non-crystalline InGaZnO4 carrying 6.9 OH per nm² of surface, surface Zn atom (bonded to 4 O; 2.6 Å below the adsorbate-free surface's top heavy atom) beside the adsorbed product of the step O-BCl2* + H2O → O-BCl(OH)* + HCl (earlier: BCl3 binds at O-H and loses Cl as HCl), surface concentration Γ = 0.86 nm⁻² | HSE06 ΔSCF on r2SCAN+rVV10 geometries (remark: its lab check passed, but had no case like this; one small patch, and a learned potential made the glass; the surface is metastable, as it has a lower form; the product may have lower forms) | zinc 2p3/2 core-electron binding energy shift (ΔCEBE) from the same level in the substrate: 0.22 eV
originally adsorbate-free β-Si3N4(10-10) following uptake of 6.0 H atoms nm⁻², cell area 1.32 nm² | RPBE//r2SCAN+rVV10 (remark: a rebuilt layer, which a real surface needn't reach) | ΔV_vac relative to the unmodified surface, referenced to the bulk-like potential in the slab interior: -0.99 eV
clean (10-10) facet of AlN, ordered monolayer of the thiol C6H6S (R-SH → RS* + H*, R = phenyl, H* on a surface anion), areal density 4.32 nm⁻², 2-molecule supercell | rev-vdW-DF2 | number of adsorbate–surface bonds averaged over the molecules: 1.5 per molecule | average length of the bonds between the molecule's sulfur and surface aluminum: 2.39 Å
ruthenium oxide (RuO2) [P4_2/mnm], Cl at a vacancy trap on the Ru sublattice, relative to the defect-free crystal, Cl adjacent to 1 O, HCl as Cl source and H2 as by-product, pure Ru as reservoir for the removed Ru | RPBE on rescaled r2SCAN geometries (remark: not checked against measurements; run without spin, though r2SCAN would give the crystal moments) | solution energy E_sol excluding zero-point energy: 6.02 eV | energy of dissolution (r2SCAN ZPVE included): 6.03 eV
C [Fd-3m], interstitial C next to interstitial C, charge 0, C1 symmetry, local vibrational mode: the 2nd highest of 5 found about its light atoms | DFT-r2SCAN (remark: the defect has a further local mode, which wasn't calculated) | ¹²C→¹³C isotope shift of the harmonic frequency with both defect C atoms substituted: -35.6 1/cm
monoclinic ZrO2 [P2_1/c], silicon dopant on a zirconium site paired with a titanium dopant on a zirconium site (Si_Zr–Ti_Zr), charge -1, spin 1/2, about C1 symmetry, nucleus: Zr with 7 O at 2.06 to 2.29 Å, 3.34 Å from the atom with the most spin | DD-PBE0 on HSE06 geometries (remark: hardly checked against measurements for such a metal; the isotropic part lacks core polarization) | ⁹¹Zr dipolar hyperfine term T (A∥ = a_iso + 2T): 0.36 MHz
Ru [P6$_{3}$/mmc], Cu-Cl complex (substitutional Cu and off-center substitutional Cl on two Ru sites), 96-site supercell, pair separation 2.81 Å, lattice-site separation 2.71 Å, 1 common host neighbor, Cl coordinated by 3 Ru | PBEsol on rescaled r2SCAN geometries (remark: the same calculation in r2SCAN missed its lab check on indium's pairs in Cu and Ag; may include binding to the vacancy beside Cl) | binding energy E_b (positive values indicate an attractive interaction): 0.318 eV
amorphous In-Zn-O with In:Zn = 1:1, O atom (bonded to 1 In and 3 Zn; 3.87 Å from the defect) at an O vacancy (charge +2; the missing O was bonded to 2 In and 2 Zn; nearest metals In at 2.2 Å, Zn at 2.3 Å, Zn at 2.5 Å, In at 2.7 Å and Zn at 2.9 Å) | DFT-r2SCAN (remark: such values missed their lab check; a learned potential made the glass; includes a lasting rearrangement of the glass) | nuclear quadrupole coupling constant C_Q of ¹⁷O: -2.50 MHz | quadrupole asymmetry parameter η: 0.56
reaction Si2H6* → 2 SiH3* on Ni/Si-terminated NiSi(111) precovered with 6.9 Cl per nm², A = 1.16 nm² | rev-vdW-DF2 (remark: this method missed its lab check on clean surfaces' barriers; the surface itself rearranges; the layer rearranges into a higher form than its reference, and a lower one may exist; only an estimate, as no saddle converged) | energy barrier for the surface reaction from the adsorbed initial state: 1.27 eV | E_a of the reverse step, with the products adsorbed apart as the reference: 1.83 eV | E_a,app (from the gas-phase reactant): 0.79 eV
wurtzite BeO [P6_3mc], fluorine dopant on an oxygen site (F_O), total spin moment of 1 μB in the -2 charge state and 0 μB in the -3 charge state, with a metastable structure in the -3 charge state | DFT-r2SCAN (remark: one charge is never the lowest (negative U); this method missed its lab check) | (-2/-3) thermodynamic transition level above the valence band edge: 8.23 eV | (-2/-3) thermodynamic transition level below the conduction band edge: 0.32 eV
tantalum nitride (TaN) [P-6m2], substrate-free layer, 1.3 nm thick, parallel to the (0001) plane, 9 atomic layers, Ta-terminated on both sides, ordered Cl adlayer of 6.7 atoms/nm² on the top surface, T = 300 K, transport along [1-100] | RPBE on rescaled r2SCAN geometries (remark: not checked against measurements; a slightly lower magnetic state may exist; the adsorbed atoms are so close that they probably repel and overlap) | width-normalised Sharvin conductance G_Sh/W: 4.72 G₀/nm | ballistic conductance normalised to cross-sectional area: 0.279 ×10¹⁵ S/m² | (G_bal/A)/(G_bal/A)_bulk: 6.75 | conductivity relative to bulk at the same constant relaxation time: 5.59
amorphous SiO2 surface with 1.4 free OH/nm², etch step (*O)SiF3 + HF(g) → *OH + SiF4(g) (HF breaking the last Si-O back bond, with a neighbouring group of the surface as the proton's relay; once the site has reacted with 2 HF), at the Si atom initially coordinated to three F at 1.56, 1.57 and 1.58 Å and one O at 1.59 Å, breaking the 1.59 Å bond, 1.45 nm² supercell | r2SCAN+rVV10 (remark: one patch of a glass that a learned potential made; one site of one small amorphous model; the saddle covers only a later part of the step; the surface is metastable, as it has a lower form) | lower limit on the imaginary-mode frequency ν_i at the saddle point: 1248 1/cm
regular Si–O bond near the SiO2/4H-SiC interface on the polar faces, model 3, 0.2 Å into the amorphous SiO2 from interface 1, the Si face, (0001), of 4H-SiC against SiO2, total charge 0, reaction: Si-O + NH3 → Si-NH2 + H-O | HISS (remark: one path at one site in one model; the bonds that change differ from those named; not checked against measurements) | relative energy of the initial state (zero: separated neutral site and NH3 gas molecule): -0.38 eV | transition-state energy, E_TS, with the bare neutral site and NH3 in the gas phase as the energy zero: 1.84 eV | final-state energy relative to the isolated neutral site and gas-phase NH3: 0.66 eV
diamond cubic Si [Fd-3m], substitutional bismuth atom paired with a substitutional bismuth atom (Bi_Si–Bi_Si), spin state with total moment 0 μB for defect charge +2 and 1 μB for defect charge +1 | HISS + one-dimensional multiphonon theory with HSE06 coupling (remark: one charge is never the lowest (negative U); the pair isn't bound at some charges; from an extrapolated curve; other routes probably dominate; such values missed their lab check badly, and real capture can be far faster) | electron capture cross section by direct multiphonon emission at room temperature for the defect in charge state +2: 1.2e-23 cm²
an intermediate of the gas-phase ligand exchange ScBr3 + In(CH3)3 → Sc(CH3)Br2 + In(CH3)2Br, singlet, with both the old and the new bonds | r2SCAN-D4//ωB97X-D3(BJ) (remark: not checked against measurements) | H − H(separated reactants) at 298 K: -136.5 kJ mol⁻¹
Co-Al compound CoAl [Pm-3m], mode I cleavage on (110), cleavage across an interplanar gap of 1.99 Å, exposing Co and Al atoms on each side | DFT-r2SCAN (remark: not checked against measurements) | relaxed work of separation W_sep in the 1×1 surface cell (both surfaces combined): 4.86 J/m²